First-principles data

We ran PBEsol on r2SCAN+rVV10 geometries on an MFM capacitor at 0 V (ferroelectric: tetragonal P4mm PbZr₀.₅Ti₀.₅O₃ (001), both electrodes: Pd (001)) (16 cation planes thick, ending in (Zr,Ti)O2 below and PbO above, ordered alloy, fcc Pd strained to fit the film, single domain, polarized away from the top interface) (remark: not checked against measurements; an interface reacted) and found that its Ez in the film (+z along the out-of-plane polarization) is -3.7 MV/cm.
We ran DD-PBE0 on HSE06 geometries on a nearest-neighbor Y(Zr)–Y(Zr) pair in Hf1 O4 Zr1 [#7] (spin-1/2 center of approximate C1 symmetry in the -1 charge state, polar o-phase, Hf and Zr ordered on alternate (001) planes) (remark: this charge is never the stable one) and found that its combined contribution of all hafnium atoms to the net spin magnetisation is -0.03 electrons, its combined contribution of all oxygen atoms to the net spin magnetisation is 1.04 electrons, its combined contribution of all yttrium atoms to the net spin magnetisation is 0.00 electrons and its combined contribution of all zirconium atoms to the net spin magnetisation is -0.01 electrons.